According to DFT-r2SCAN, W migration by the vacancy mechanism in Au (space group Fm-3m) (on Au's site, paired with a vacancy of Au) (remark: not checked against measurements) has a migration barrier in all three dimensions of 1.48 eV, a maximum saddle-point energy of the dopant-moving jumps, with the lowest dopant–vacancy pair as zero of 1.48 eV and a binding energy of the solute–vacancy pair (positive values mean binding) of 0.08 eV. According to DFT-PBEsol, diffusion of the pair of substitutional Cl and a vacancy on Cu sites along the (112)[1-10] symmetric tilt grain boundary in θ-CuAl2 (remark: not checked against measurements; a path might leave an antisite behind; the defect's lowest form includes an antisite, and might come apart; a lower path may exist) has an excess migration barrier over bulk for the easiest direction of 1.18 eV and a migration barrier in the easiest direction minus the bulk's, plus the segregation energy of -0.19 eV. According to PBEsol on HSE06 geometries, a Fe–Cl defect pair (Fe_Ga–Cl_O) in beta-gallium oxide (space group #12) (charge +1, spin 5/2, on the O site with 3 Ga at a mean 1.91 Å and the Ga site with 6 O at a mean 2.00 Å, about C1 symmetry, nucleus: Ga with 4 O at 1.83 to 1.86 Å, 3.38 Å from the atom with the most spin) (remark: the isotropic part lacks core polarization) has an isotropic hf interaction constant a of ⁶⁹Ga of 11.5 MHz and an anisotropic part (A∥ − a_iso)/2 of the ⁶⁹Ga hyperfine interaction of 0.98 MHz. At the r²SCAN+rVV10//rev-vdW-DF2 level, Ti(CH3)Cp2 adsorbed on Si/Ti-terminated C54-TiSi2(131) (axes a < b < c) (remark: the same calculation in rev-vdW-DF2 missed its lab check; an adsorbate's ring lies on the surface, and has nearly left its metal) shows an energy of formation from Ti(s), CH4(g) and H2(g) of 9.48 eV.